Computed values

compound, space group, method, remark, maximum zone-center phonon frequency (no LO-TO splitting) [1/cm]
Zn5S4Te, I-4, Stillinger-Weber (force field), without LO-TO splitting, 453
Al3Co2PtZr3, P-62m, MACE-MPA-0 (machine-learned potential), without LO-TO splitting, 320
GaNiV4, Cmmm, SevenNet-0 (machine-learned potential), without LO-TO splitting, 236
Ir2CoPt, R3m, r2SCAN, without LO-TO splitting, 258
La3P2S, P-3m1, PBEsol, without LO-TO splitting, 268
Pt3Cu4Al, R3m, PET-OMAD-S (machine-learned potential), without LO-TO splitting, 355
CsMgTe2Tl, C2/m, PET-MAD-S 1.6+D3(BJ) (machine-learned potential), without LO-TO splitting, 265
CVZr2, P63/mmc, MACE-MPA-0 (machine-learned potential), without LO-TO splitting, 522